First-principles data

compound  symmetry  system  method  result
Li3LuO3  R-3  -  HSE  calculated band gap E$_{g}$ 6.3 eV
Cd$_{5}$OS$_{4}$  I$\bar{4}$  -  r²SCAN  compression modulus 68 GPa
MgCd$_{2}$O$_{3}$  P$\bar{3}$m1  temperature: 300, bands: hse06, carriers: holes, doping: 19  strained cells' levels (r2SCAN, without spin-orbit coupling)  hole deformation potential Ξ$_{h}$ 0.7 eV
RbSr(CO$_{3}$)F  P$\bar{6}$m2  -  optB86b-vdW  formation energy per atom -2.6 eV/atom
Hf$_{3}$AlN (010) surface  Cmcm  -  r²SCAN  surface formation energy 2.2 J/m²
NaInSn$_{2}$  P2$_{1}$2$_{1}$2$_{1}$  -  strained cells' stresses (r2SCAN+rVV10)  input longitudinal modulus for the AMSET calculation 64 GPa
Sb3TeSe3  I-43m  (100) surface  r2SCAN+rVV10  work function 4.2 eV
calcium scandium germanate garnet  -  -  HSE  calculated smallest direct band-gap energy E$_{g}$,dir 5.54 eV
Sr2CoTeO6  P21/c  -  PBEsol+DMFT at 600 K with no U on the anions, paramagnetic, at long wavelengths  DMFT refractive index n in the long-wavelength limit 2.083
SiTeS  P2$_{1}$/c  -  r2SCANh  calculated smallest direct band-gap energy E$_{g}$,dir 2.96 eV; calculated SOC-corrected band gap 2.83 eV; ρ 3.32 g cm⁻³; signed distance to the hull of all other phases (positive above) 23 meV per atom
Ba2Ti6O13  C2/m  -  r²SCAN  maximum local magnetic moment 0.28 Bohr magnetons; magnetisation μ$_{0M}$ 0.00 T; energy gain of the FM state over the most stable alternative spin configuration -13 meV per magnetic atom
Li2CuSb  F-43m  -  GGA-PBEsol  total magnetic moment per atom 0.0 μB per atom